First-principles data

When C2H5 adsorbed on Mo(110) is calculated with RPBE//rev-vdW-DF2 (remark: the same calculation in rev-vdW-DF2 missed its lab check), the formation energy w.r.t. CH4(g) + H2(g) is 1.32 eV.
When an O atom (bonded to 2 In and 2 Ga; 2.68 Å from the defect) at interstitial H (charge -1; as H on metal; nearest metals Ga at 1.8 Å, In at 1.9 Å, In at 2.7 Å, Ga at 2.9 Å and Ga at 3.4 Å) in amorphous indium gallium oxide with an atomic In:Ga ratio of 1:2 is calculated with HSE06 on r2SCAN geometries (remark: such values missed their lab check; a learned potential made the glass; usually not the lowest form at this charge), the ¹⁷O QCC (C_Q) is -2.23 MHz.
When an F atom (in F4HMoO; bonded to Mo, and to Hf of the surface; one of 2 alike) of the adsorbed product of the step O-MoF5* + H2O → O-MoF4(OH)* + HF (earlier: MoF6 binds at O-H and loses F as HF) on monoclinic HfO2(-111) hydroxylated to 2.3 bridged and 2.3 terminal OH groups/nm² (adsorbed at an areal density of 0.76/nm²) is calculated with PBEsol ΔSCF on r2SCAN+rVV10 geometries (remark: not checked against measurements; the product may have lower forms), the chemical shift ΔE_b of the fluorine 1s binding energy relative to fluorine bonded to molybdenum in MoF6 vapour is -2.99 eV.
When the reaction Ru(tmm)(CO)3 → Ru(tmm)(CO)2* + CO* (Ru(tmm)(CO)3 = tricarbonyl(trimethylenemethane)ruthenium) at a full inhibitor layer of aniline (bound by aniline → C6H6N* + H*; 4.5 per nm²), less one molecule per cell, on clean C54-TiSi2(001) (in-plane cell area 1.57 nm²) is calculated with rev-vdW-DF2//r2SCAN+rVV10 (remark: not checked against measurements; a spectator ligand has slipped on or left its metal; other bonds change too; the inhibitors move aside, over an unknown barrier; the slab has a lower form), the adsorbed-product state energy with respect to the isolated reactants is 0.53 eV.
When gaseous SbH2(NMe2) (name: (dimethylamido)dihydridoantimony) is calculated with B2GP-PLYP-D3(BJ)//ωB97X-D3(BJ) (remark: not checked against measurements), the vertical IE is 8.30 eV and the AIE is 7.56 eV.
We ran r2SCAN+rVV10 on the reaction Si-O + HF → Si-F + H-O of one molecule with one Si-O bond in amorphous SiO_x (x = 1.5) in a supercell of composition Si44O66 (for one representative 1.64 Å Si–O bond, attacked Si coordinated by 4 O, leaving O by 2 Si, Si–O–Si angle 124°) (remark: the glass is a bond-switching model) and found that its change in zero-point energy on forming the prereaction complex from the gas-phase molecule and the empty glass is 0.07 eV and its zero-point energy correction to the reaction energy (relative to the free gas and the empty glass) is 0.11 eV.
When a substitutional Mg impurity at the Al site next to an interstitial H atom in alpha-aluminum oxide (ground-state configuration in each charge state) is calculated with HSE06 (remark: the pair may not be bound; not checked against measurements), the defect relaxation volume in charge state -2 at E_F = E_VBM is 10.6 Å³, the relaxation volume in charge state -2 with the Fermi level at the conduction band minimum is -5.8 Å³, the strain derivative of the defect formation energy, dE_f/dε, for biaxial tension in the (001) plane, q = -2, E_F at the VBM is -577 meV/%, the rate of change of the formation energy with uniaxial-stress tensile strain along [100], q = -2, Fermi energy at the valence band edge, lowest value over orientations is -227 meV/% and the maximum strain derivative of the defect formation energy over orientations, uniaxial tension along [100], charge state -2, Fermi level at the VBM is -187 meV/%.
When Nb segregated to the coincidence interface between Mo(001) and TiN(001) (solute occupying the most open Mo site, one per 0.79 nm², surface cells matched 8:9, rotated by 45°, TiN strained -0.7% and -0.7%) is calculated with r2SCAN (remark: not checked against measurements; an idealized interface, with no sites tried inside the TiN), the segregation energy relative to a substitutional site in bulk Mo (negative = favorable segregation) is -0.58 eV.
We ran LC-ωPBE-D3(BJ)/SMD//B3LYP-D4 on the aqueous cleavage of the Si-Sn bond of SiH3-SnH3 (a cluster model of SiGeSn) by F⁻ (3 further explicit waters, etchant at 1 mol/L, associative path) (remark: this method missed its lab check; the change with temperature is unreliable) and found that its log₁₀(k_TST/s⁻¹) per bond (80 °C, [etchant] = 1 M) is 0.1.
We ran scalar-relativistic LDA on an isolated pair of neutral Sn and I atoms (lowest electronic state found, relative to the separate atoms) (remark: not checked against measurements) and found that its pair interaction energy at an interatomic distance of 0.8 Å is 751.0 eV, its pair interaction energy at an interatomic distance of 0.9 Å is 477.5 eV, its pair interaction energy at an interatomic distance of 1 Å is 303.0 eV, its pair interaction energy at an interatomic distance of 1.1 Å is 194.5 eV, its pair interaction energy at an interatomic distance of 1.2 Å is 127.1 eV and its pair interaction energy at an interatomic distance of 1.3 Å is 84.46 eV.
When a native O interstitial next to a native O interstitial in beta-gallium(III) oxide (charge +1, spin 1/2, about C1 symmetry, nucleus: O with 1 O at 1.31 Å and 1 Ga at 2.02 Å, part of the defect and with the most spin) is calculated with r2SCAN on HSE06 geometries (remark: this charge is never the stable one), the nuclear quadrupole coupling constant of ¹⁷O is 14.5 MHz and the net unpaired spin inside the atomic Voronoi polyhedron is 0.486 electrons.
When zinc blende ZnO with Cd on 41.7% of the cation sites (stress-free, one quasi-random Zn28Cd20O48 cell) is calculated with r2SCAN+rVV10 (remark: not checked against measurements), the a-axis length is 4.742 Å.
We ran r2SCAN on r2SCAN+rVV10 geometries on one N2 molecule in low-density amorphous SiO2 network (at one supercell's bottleneck, ringed by 8 Si and 8 O atoms and centred 2.37 Å from the nearest atom of the empty host, with a closest N–O contact of 2.64 Å) (remark: not checked against measurements; the glass is a bond-switching model) and found that its activation energy of permeability (peak of the lowest-barrier path across the glass, gas-phase reference) is 0.73 eV and its migration energy E_m (deepest site to the peak of the lowest-barrier path across the glass) is 0.79 eV.
When the oxidation of the Si-Si bond in the silicon cluster model SiH2(OH)-SiH2SiH3 by H2O2 in aqueous solution (3 more waters included explicitly, 1 mol dm⁻³ etchant, oxidation proceeds stepwise) is calculated with LC-ωPBE-D3(BJ)/SMD//B3LYP-D4 (remark: this method missed its lab check), the Gibbs free energy of the reactant complex relative to the separated reactants at 25 °C is 25.1 kJ/mol, the free energy of TS1 (Si–O formation with H transfer) relative to the isolated reactants at 25 °C is 77.8 kJ/mol, the G(adduct intermediate) − G(separated reactants) at 25 °C is 77.5 kJ/mol, the ΔG(TS2) vs. separated reactants (Si–O formation, Si–Si and O–O scission, H transfer, 25 °C) is 127.9 kJ/mol and the product-complex free energy at 25 °C, referenced to the free reactants is -492.4 kJ/mol.
When the reaction EtOH → OEt* + H* (by O-H scission; EtOH = ethanol) on Cu2O(100) with 5.6 bridging OH per nm² (a model of copper's native oxide) (1.43 nm² cell, gas at 10 Pa) is calculated with transition-state theory on r2SCAN+rVV10 (remark: this method missed its lab check on sticking probabilities; the product can fall back, so it assumes a further step that takes 1 s; with estimated vibrations), the common logarithm of the net per-site reaction rate in s⁻¹ at 150 °C, competition from other reactions ignored is -3.7, the common logarithm of the net per-site reaction rate in s⁻¹ at 250 °C, competition from other reactions ignored is -5.6, the common logarithm of the net per-site reaction rate in s⁻¹ at 350 °C, competition from other reactions ignored is -6.9 and the common logarithm of the net per-site reaction rate in s⁻¹ at 450 °C, competition from other reactions ignored is -7.9.
When H/Al(111) with 29.0 H atoms nm⁻² adsorbed on the originally clean surface (0.83 nm² slab cell) is calculated with r2SCAN+rVV10 (remark: a rebuilt layer, which a real surface needn't reach; from a provisional projection), the mean ICOHP per H–Al bond for added H coordinated to 2 Al and lying more than 0.6 Å below at least one of them is -3.15 eV and the avg. H-Al ICOBI bond order (added H bonded to 2 Al, ≥1 of them over 0.6 Å above it) is 0.39.
We ran r2SCAN on an O atom (bonded to 1 In, 1 Ga and 1 Zn; 3.06 Å from the defect) at an O vacancy holding one H (charge -1; as H on metal; the missing O was bonded to 2 In and 1 Ga; nearest metals Ga at 1.8 Å, In at 2.2 Å, In at 2.5 Å, Ga at 3.2 Å and In at 3.5 Å) in amorphous InGaZnO4 with a low mass density of 5.24 g cm⁻³ (remark: such values missed their lab check; a learned potential made the glass; metals trap two of the electrons, and in HSE06 such forms are almost never as stable as charge +1; includes a lasting rearrangement of the glass) and found that its ¹⁷O QCC (C_Q) is 5.12 MHz and its EFG asymmetry parameter η is 0.12.
When CH2NH2* dissociation to CHNH2* and H* on Mo/Si-terminated t-MoSi2(110) is calculated with r2SCAN+rVV10//rev-vdW-DF2 (remark: the same calculation in rev-vdW-DF2 missed its lab check), the forward activation barrier from the adsorbed reactant is 0.80 eV.
We ran r2SCAN on wurtzite-structure ZnO containing 4.17 at.% sodium and 4.17 at.% scandium relative to total cations (fully relaxed, single Zn44Na2Sc2O48 SQS) (remark: the same calculation in r2SCAN+rVV10 missed its lab check) and found that its ordinary component of the high-frequency dielectric tensor, E ⊥ c is 4.16 and its ε_∞,∥ is 4.23.
We ran ωB97M-V/SMD//B3LYP-D4 on the intermediate in the aqueous cleavage of the Si-O bond of Si(OSiH3)2(CH3)-OSiH3 (a cluster model of a low-k organosilicate) by NH3 (3 further explicit waters, etchant at 1 mol/L, associative path; at this point: adduct) and found that its Wiberg bond order (WBO) of the silicon–oxygen bond to the leaving group is 0.54, its IAO-derived charge of the silicon center is 1.75 e, its leaving-oxygen IAO charge is -1.00 e and its Wiberg bond index of the newly formed Si–N bond is 0.36.
We ran r2SCAN+rVV10 on HfF4 adsorbate on 4H-SiC(0001) with a complete Si–OH termination layer (non-dissociative adsorption, θ = 1.02 nm⁻²) (remark: an idealized termination) and found that its E_def(surface) is 0.75 eV, its adsorbate distortion energy is 1.48 eV, its interaction energy (E_int) of the distorted fragments, adsorbate and surface is -4.10 eV, its nonlocal correlation contribution to the adsorption energy (dispersion) is -0.37 eV, its ΔZPE of adsorption is 0.04 eV and its ω_max of the adsorbate (harmonic) is 702 1/cm.
When the gas-phase dissociation GeF2(NH2)2 → GeF2(NH2) + NH2 is calculated with CCSD(T)//ωB97X-D3(BJ) (remark: not checked against measurements), the bond dissociation energy at 0 K is 3.93 eV.
We ran r2SCAN+rVV10//rev-vdW-DF2 on Mo((CH3)3CN)2(N(CH3)2)2(NH2) adsorbed on Mo/N-terminated β-Mo2N(001) (remark: the same calculation in rev-vdW-DF2 missed its lab check) and found that its formation energy ΔE_f with respect to solid molybdenum and gaseous CH4, NH3 and H2 is 5.80 eV.
We ran collision-limit rate theory on ωB97M-V//ωB97X-D3(BJ) on the metathesis reaction YCl3 + BH3 → YHCl2 + BH2Cl in the gas phase (remark: not checked against measurements; no saddle was found, and the real rate may be far lower; the pair may be trapped as a complex) and found that its upper bound on log₁₀(k_∞/k_coll) at 100 °C is -16.9, its upper bound on log₁₀(k_∞/k_coll) at 200 °C is -13.0, its upper bound on log₁₀(k_∞/k_coll) at 300 °C is -10.4 and its upper bound on log₁₀(k_∞/k_coll) at 400 °C is -8.7.